Computed values

Compound	Case	Method	Remark	Energy of the interstitial N above the most stable state of N there [eV]
N diffusion along the coincidence interface of Ru(0001) with Ti(0001)	near-coincidence match 16:13, rotated through 13.9°, Ti layer strained in plane by 2.2% and 2.2%	DFT (r2SCAN)	this method missed its lab check; an idealized interface; the defect probably lies lower away from the interface	0.00